DFT results

* monoclinic Mo2NbTe6 (molybdenum niobium telluride) (#12), on the lattice of Mo2VTe6: rev-vdW-DF2 net moment 0.0 μB per atom
* orthorhombic Fe3Ni intermetallic (#71): DFT (PBEsol) net moment 2.1 μB per atom
* Heusler Co2MnGa (Fm-3m), +3.6% biaxial strain in the (001) plane: WC net moment 1.0 μB per atom [experiment: unstrained Co2MnGa (L21, Fm-3m): saturation moment per atom = 1.01 μB (spontaneous magnetisation at 4.2 or 5 K)]
* hexagonal VNiSi (vanadium nickel silicide) (#189): r2SCAN meta-GGA (remark: not the ground state) net moment 0.5 μB per atom
* tetragonal CoPt2 intermetallic (#139): DFT (PBEsol) net moment 0.9 μB per atom
* tetragonal Fe2CuAlC (iron copper aluminum carbide) (#123): DFT-LDA net moment 0.2 μB per atom
* hexagonal ordered ReSe1.5Te0.5 (#187): DFT-LDA net moment 0.0 μB per atom
* tetragonal Mn4Co5 intermetallic (#139): HSE03 net moment 2.5 μB per atom
* hexagonal YCo2In intermetallic (#194): DFT-LDA net moment 0.4 μB per atom
* tetragonal Mn2RuGaN (manganese ruthenium gallium nitride) (#123): r2SCAN meta-GGA net moment 1.2 μB per atom
* Ta2MoO6 (P-31m): r2SCAN+SOC net moment 0.4 μB per atom
* rhombohedral Ba2MnIn2O6 (barium manganese indium oxide) (#166): DFT (PBEsol) net moment 0.3 μB per atom